At the r2SCAN level, a dilute alloy of Ir in Au shows a dγ_SF/dc of 6.148 mJ/m² per at.%, a SF energy of the undoped metal of 32.428 mJ/m² and a change in crystal volume due to one solute atom of -3.824 Å³.
According to r2SCAN, a dilute alloy of P in Cu has a dγ_SF/dc of -7.388 mJ/m² per at.%, a SF energy of the undoped metal of 51.074 mJ/m² and a change in crystal volume due to one solute atom of 1.298 Å³.
At the r2SCAN level, a dilute alloy of W in Ag shows a dγ_SF/dc of 1.643 mJ/m² per at.%, a SF energy of the undoped metal of 18.212 mJ/m² and a change in crystal volume due to one solute atom of -0.340 Å³.
According to r2SCAN, a dilute alloy of Cu in Ag has a dγ_SF/dc of 0.536 mJ/m² per at.%, a SF energy of the undoped metal of 18.212 mJ/m² and a change in crystal volume due to one solute atom of -5.383 Å³.
At the r2SCAN level, a dilute alloy of Mg in Cu shows a dγ_SF/dc of -2.523 mJ/m² per at.%, a SF energy of the undoped metal of 51.074 mJ/m² and a change in crystal volume due to one solute atom of 5.379 Å³.
According to r2SCAN, a dilute alloy of I in Au has a dγ_SF/dc of -7.336 mJ/m² per at.%, a SF energy of the undoped metal of 32.428 mJ/m² and a change in crystal volume due to one solute atom of 14.372 Å³.
According to r2SCAN, Se in Ru has a dγ_SF/dc of -54.226 mJ/m² per at.%, a SF energy of the undoped metal of 702.062 mJ/m² and a change in crystal volume due to one solute atom of 2.529 Å³.
According to r2SCAN, a dilute alloy of Sr in Au has a dγ_SF/dc of -3.983 mJ/m² per at.%, a SF energy of the undoped metal of 32.428 mJ/m² and a change in crystal volume due to one solute atom of 14.754 Å³.
According to r2SCAN, a dilute alloy of Ag in Ru has a dγ_SF/dc of -42.247 mJ/m² per at.%, a SF energy of the undoped metal of 702.062 mJ/m² and a change in crystal volume due to one solute atom of 3.072 Å³.
At the r2SCAN level, a dilute alloy of Sn in Ru shows a dγ_SF/dc of -42.676 mJ/m² per at.%, a SF energy of the undoped metal of 702.062 mJ/m² and a change in crystal volume due to one solute atom of 5.986 Å³.
According to r2SCAN, a dilute alloy of Pb in Ru has a dγ_SF/dc of -48.663 mJ/m² per at.%, a SF energy of the undoped metal of 702.062 mJ/m² and a change in crystal volume due to one solute atom of 8.370 Å³.
At the r2SCAN level, Mo in Ti shows a dγ_SF/dc of -16.940 mJ/m² per at.%, a SF energy of the undoped metal of 349.498 mJ/m² and a change in crystal volume due to one solute atom of -2.280 Å³.
At the r2SCAN level, a dilute alloy of Mo in Cu shows a dγ_SF/dc of 0.808 mJ/m² per at.%, a SF energy of the undoped metal of 51.074 mJ/m² and a change in crystal volume due to one solute atom of 5.629 Å³.
According to r2SCAN, a dilute alloy of Cd in Cu has a dγ_SF/dc of -2.861 mJ/m² per at.%, a SF energy of the undoped metal of 51.074 mJ/m² and a change in crystal volume due to one solute atom of 8.484 Å³.
According to r2SCAN, a dilute alloy of K in Ag has a dγ_SF/dc of -1.676 mJ/m² per at.%, a SF energy of the undoped metal of 18.212 mJ/m² and a change in crystal volume due to one solute atom of 15.144 Å³.
According to r2SCAN, a dilute alloy of Au in Ru has a dγ_SF/dc of -38.531 mJ/m² per at.%, a SF energy of the undoped metal of 702.062 mJ/m² and a change in crystal volume due to one solute atom of 3.464 Å³.
According to r2SCAN, a dilute alloy of Cu in Ti has a dγ_SF/dc of -7.668 mJ/m² per at.%, a SF energy of the undoped metal of 349.498 mJ/m² and a change in crystal volume due to one solute atom of -6.512 Å³.
At the r2SCAN level, a dilute alloy of K in Ti shows a dγ_SF/dc of -5.789 mJ/m² per at.%, a SF energy of the undoped metal of 349.498 mJ/m² and a change in crystal volume due to one solute atom of 12.694 Å³.
At the r2SCAN level, a dilute alloy of I in Ru shows a dγ_SF/dc of -46.868 mJ/m² per at.%, a SF energy of the undoped metal of 702.062 mJ/m² and a change in crystal volume due to one solute atom of 7.197 Å³.
According to r2SCAN, a dilute alloy of Pt in Cu has a dγ_SF/dc of 1.489 mJ/m² per at.%, a SF energy of the undoped metal of 51.074 mJ/m² and a change in crystal volume due to one solute atom of 4.856 Å³.